* a-InGaZnO4 (cooling rate 3 K/ps), without defects: r²SCAN with semicore states (remark: such values missed their lab check; a learned potential made the glass) highest average absolute ⁶⁷Zn quadrupole coupling constant C_Q of 8 quenched models 25.0 MHz, 1σ scatter of the mean quadrupole coupling constant magnitude C_Q of ⁶⁷Zn over 8 quenched samples 1.1 MHz, average magnitude of the ⁷¹Ga quadrupole coupling constant C_Q, mean of 8 quenched samples 17.3 MHz, mean size of the quadrupole coupling C_Q of ⁷¹Ga, lowest of 8 quenched samples 15.9 MHz, gallium-71 mean absolute C_Q (max of 8 quenched samples) 19.1 MHz, 1σ variation of the mean ⁷¹Ga C_Q magnitude across 8 quenched samples 1.0 MHz
* amorphous In-Ga-Zn oxide (In:Ga:Zn = 3:2:1), 12 Zn atoms, defect-free, quenched sample 5: HSE06 on r²SCAN geometries (remark: such values missed their lab check; a learned potential made the glass) mean absolute ⁶⁷Zn quadrupolar coupling constant C_Q over all sites 20.5 MHz, average magnitude of C_Q(⁶⁷Zn) for the 6 Zn atoms bonded to 4 O 23.0 MHz, average magnitude of C_Q(⁶⁷Zn) for the 5 Zn atoms bonded to 5 O 17.7 MHz
* a-GaZnO (Ga:Zn = 1:5), 60 Zn atoms, quenched structure 5, no defects: HSE06 on r²SCAN geometries (remark: such values missed their lab check; a learned potential made the glass) mean absolute ⁶⁷Zn quadrupolar coupling constant C_Q over all sites 23.8 MHz, average magnitude of C_Q(⁶⁷Zn) for the 52 Zn atoms bonded to 4 O 23.3 MHz, average magnitude of C_Q(⁶⁷Zn) for the 6 Zn atoms bonded to 5 O 19.1 MHz
* amorphous 2:1:1 indium-gallium-zinc oxide, 18 Zn atoms, quenched structure 8, no defects: r²SCAN (remark: such values missed their lab check; a learned potential made the glass) mean absolute ⁶⁷Zn quadrupolar coupling constant C_Q over all sites 22.1 MHz, average magnitude of C_Q(⁶⁷Zn) for the 14 Zn atoms bonded to 4 O 22.3 MHz, average magnitude of C_Q(⁶⁷Zn) for the 3 Zn atoms bonded to 5 O 26.2 MHz